Computed values

Compound & Case & Functional & Remark & Ionization energy [eV] \\
\hline
MoS₂ & 2D sheet, two layers, turned 180°, S over Mo & PBE+D3(BJ) & - & 5.44 \\
CdCl₂ & 2D sheet & HSE06 & - & 8.95 \\
WS₂ & 2D sheet, two layers, turned 180°, S over S & PBE+D3(BJ) & - & 5.49 \\
GaTe & 2D sheet, two layers, turned 180°, Te over a hollow & PBE+D3(BJ) & - & 4.80 \\
InTe & sheet, two layers, parallel, Te over Te & PBE+D3 & - & 5.19 \\
ZrSSe & sheet, two layers, parallel, Se over Se & LDA & doubtful & 5.82 \\
Cd₂AsI & 2D sheet & revPBE+D3(BJ)+SOC & - & 3.97 \\
WSSe & 2D sheet, two layers, parallel, Se over W & HSE06@PBE & doubtful & 5.88 \\
GeSe & 2D sheet, two layers, parallel, Ge over Ge & HSE06@PBE & doubtful & 5.98 \\
Hf₂N₂IBr & 2D sheet, two layers, turned 180°, I over N & AM05 & doubtful & 5.26 \\
WSeTe & sheet, two layers, turned 180°, Te over Se & HSE06 & doubtful & 5.66 \\
MoTe2 & sheet, two layers, turned 180°, Te over Mo & LDA & - & 5.06 \\
ZnSnTe₂ & 2D sheet, two layers, turned 180°, Te over Te & PBE+D3(BJ) & doubtful & 5.59 \\
ZrS₂ & 2D sheet, two layers, turned 180°, S over Zr & LDA & doubtful & 6.74 \\
BiSbSe₃ & 2D sheet, two layers, turned 180°, Se over Sb & HSE06 & doubtful & 5.70 \\
BiSbSe₂Te & 2D sheet, two layers, turned 180°, Se over Te & revPBE+D3(BJ) & doubtful & 5.11 \\